DFT results

TaTiMoPd [P4mm]
functional: PET-OMat-S (machine-learned potential)
volume: 16.4 Å3/atom

SrPbW2S8 [I-4]
functional: DFT-r2SCAN
harmonic mean of the directional hole effective masses: 1.315 m_e

hexagonal WSi2
functional: SCAN
absorption edge at α = 10 μm⁻¹: 1.391 eV
reflectance at 589 nm: 54.70 %
index of refraction at 589 nm: 5.982
optical extinction coefficient at a wavelength of 589 nm: 2.018
index of refraction at 193 nm: 2.549
optical extinction coefficient at a wavelength of 193 nm: 3.635
experiment: WSi2 (C11b, I4/mmm): refractive index = 1.159 (single crystal, at 193.7 nm, in the basal plane, reflectivity and ellipsometry)

La2Pt2CuAuZn4 [P-4m2], +0.75% [110] uniaxial strain
functional: DFT-r2SCAN
average Poisson strain: -0.368 %

CsRbIn2Br4 [P1]
functional: DFT-PBEsol
volume: 39.0 Å3/atom

Rh2Pt2Cu3 [C2/m], at the lattice parameters of Co2Pt2Cu3
functional: DFT-PBEsol
electronic density of states near the Fermi level (within about 0.2 eV): 0.982 states/eV per atom

Cd2Sn2SiO8 [C2/m]
functional: BEEF-vdW
remark: doubtful: it includes the strain energy of another functional's geometry
formation energy: -1.54 eV per atom

RbKCdO2 [I4mm], biaxially strained by -3% in the (001) plane
functional: r2SCANh
computed E_gap: 2.75 eV

In2PbCl2Br2 [C2/m], biaxially strained by -2.4% in the (001) plane
functional: rVV10
harmonic mean of the directional hole effective masses: 0.716 m_e
strain energy: 1.694 meV/atom
mean in-plane normal stress in the tension-positive convention: -0.333 GPa

CuAl2 [I4/mmm]
functional: MS-B86bl
computed E_gap: 0.00 eV
experiment: CuAl2 (CuAl2 type, I4/mcm): band gap = 0 eV (a metal, no gap)

MgGe3S2Se2 [R-3m]
functional: B1WC
computed minimum direct band gap: 0.919 eV

ZrTiVN3 [P3m1]
functional: revTPSS
volume: 10.1 Å3/atom

ZrIrCuAl [F-43m]
functional: DFT-r2SCAN
volume: 15.5 Å3/atom

V4MoIr5 [P4/mmm]
functional: TM
computed E_gap: 0.00 eV

MoV2Ge [Ama2]
functional: PET-OMat-S (machine-learned potential)
minimum optical phonon frequency ω_min at the Γ point (imaginary modes negative): 131.3 cm⁻¹

ZnGaAsS [R3m], biaxially strained by +0.8% in the (0001) plane
functional: DFT-PBEsol
strain energy: 0.952 meV/atom
mean in-plane normal stress in the tension-positive convention: 1.241 GPa

Na2ThAs2 [P-3m1]
functional: r2SCAN+SOC
remark: doubtful
harmonic mean of the directional hole effective masses: 0.492 m_e

TiCoCuZn [F-43m]
functional: DFT (LDA)
volume: 11.9 Å3/atom

AuPb [P63/mmc], at the lattice parameters of AuSn
functional: HISS+SOC
computed E_gap: 0.00 eV

Fe5Ni7 [C2/m]
functional: DFT-r2SCAN
electronic density of states near the Fermi level (within about 0.4 eV): 0.732 states/eV per atom
spin polarization near the Fermi level: -62.21 %
largest single-site spin moment (m_max): 2.920 μ_B

V2Cr4C3N3 [P3m1]
functional: DFT-PBEsol
B0: 364 GPa

BiAs3Se6 [P21/m], -0.75% biaxial strain in the (001) plane
functional: DFT-PBEsol
average electron effective mass: 0.14 m_e

Nb2SeS [Fmm2]
functional: DFT-r2SCAN
theoretical density: 7.369 g/cc
mean nearest-neighbour distance: 2.560 Å
lattice parameter along the a axis: 6.738 Å
length of lattice vector b: 6.793 Å
cell parameter along the c axis: 23.39 Å

MgCd2Cl6 [C2/m], at the lattice parameters of MgZn2Cl6
functional: vdW-DF2
remark: doubtful
harmonic mean of the directional hole effective masses: 2.437 m_e

CsNaBr2 [P4/nmm], biaxially strained by +1.5% in the (001) plane
functional: DFT-r2SCAN
volume: 39.2 Å3/atom

Ga6AlP6As [R3m], under 1 GPa pressure
functional: DFT-HSE06
lattice parameter along the a axis: 3.870 Å
cell parameter along the c axis: 66.36 Å
theoretical density: 4.086 g/cc
mean nearest-neighbour distance: 2.363 Å
d_min(P–first shell): 2.354 Å
first-shell P bond distance (max.): 2.366 Å

Ti3WCu2 [P4/mmm]
functional: OFR2
computed E_gap: 0.00 eV

tetragonal SrCuO2, +0.75% [001] uniaxial strain
functional: DFT-HSE06
electronic density of states near the Fermi level (within about 0.2 eV): 0.139 states/eV per atom
strain energy: 0.402 meV/atom
longitudinal stress in uniaxial tension (+) or compression (−): 1.255 GPa

ZnPd2In [P63/mmc]
functional: DFT-PBEsol
formation energy: -0.36 eV per atom

CoRuCu10 [Cm], Cm configuration
functional: HSEsol
electronic density of states near the Fermi level (within about 0.4 eV): 0.327 states/eV per atom
spin polarization near the Fermi level: -14.97 %
largest single-site spin moment (m_max): 2.271 μ_B

MnS [P42/mnm]
functional: PET-OMat-S (machine-learned potential)
remark: not the ground state
elastic stiffness coefficient c44: 13.73 GPa
Poisson's ratio (Hill): 0.350
longitudinal wave velocity of the polycrystalline aggregate: 4.853 km s⁻¹
speed of sound (shear waves, polycrystal): 2.330 km s⁻¹
Debye temperature derived from elastic moduli: 271.8 K
experiment: MnS (Fm-3m): Debye temperature = 299 K (diffraction, divalent-ion scattering factors, X-ray Debye-Waller factors)

K3In2Br5 [I4/mmm]
functional: GW (G0W0 from r2SCAN)
computed E_gap: 3.14 eV